Calculations on an O atom (bonded to C, and to La of the surface; accepting an H bond from O) of intact adsorbed hexafluoroacetylacetone (enol) on bare (0001)-oriented slab of hexagonal La2O3 (coverage 0.83 per nm²) with r2SCAN ΔSCF on r2SCAN+rVV10 geometries (remark: its lab check passed, but had no case like this; the substrate's O line converged slowly) yield an initial-state component of the O 1s binding energy shift with respect to the substrate line of 1.57 eV.